DFT results

Mo₆Co [R-3m], at p = 1.5 GPa by DFT-r2SCAN → total magnetic moment per atom 0.4 μB/atom
AgAlGeO4 [I-4], +2.4% biaxial strain in the (001) plane, other dimensions held by SCAN → electron effective mass 0.48 m₀
C₆H₄Br₂O₂Se [Pc], at p = 1 GPa by HSE06+D3(BJ) (remark: doubtful) → mh* (harmonic average over directions) 4.322 m₀
PtPd₂NiGe₄ [Pm] by RPA@r2SCAN → heat of formation -0.4 eV/atom
VHf₂SSe₅ [Cm] by DFT-r2SCAN → calculated band gap 0.0 eV
C₁₂H₆S₆ [C2/c] by r2SCAN+D3(BJ) → density 1.729 g/cc, ⟨dNN⟩ 1.320 Å, cell length b 9.916 Å, c-axis lattice parameter 5.520 Å, conventional unit-cell parameter β 92.58 deg, mean radius of the first coordination shell around the sulfur site 1.743 Å
C₁₀H₈BrAs₃O₂ [P2₁/m] by TASK → electron effective mass 3.32 m₀
RuCu₃Ga₅ [I-4m2], at p = 10 GPa by DFT-r2SCAN → volume change -7.140 %
calcium silicon nitride [P4/nmm] by r2SCANh → E_onset (α = 10 μm⁻¹) 4.382 eV, R(589 nm) 15.11 %, refractive index n (λ = 589 nm) 2.269, k at 589 nm 0.068, refractive index n (λ = 193 nm) 2.573, k at 193 nm 0.686
Ti₂ZrSe₂Te₄ [P3m1] by r2SCAN+rVV10 → unit cell dimension a 3.723 Å, c-axis lattice parameter 20.81 Å, density 5.686 g/cc, ⟨dNN⟩ 2.766 Å, shortest bond length from Ti to its first coordination sphere 2.640 Å, distance from Ti to its farthest first-shell neighbor 2.786 Å
VAgZn₆ [P4/mmm] by DFT-PBEsol → electronic DOS in a window of about ±0.2 eV centered on the Fermi energy 0.453 states/eV per atom
SrAu3Ni2 [P6/mmm] by SevenNet-0 (machine-learned potential) → bulk modulus K 127 GPa